First-principles data

rVV10 run on hexagonal B2 N1 Sb1 (P-6m2) finished: formation enthalpy = 1.6 eV/atom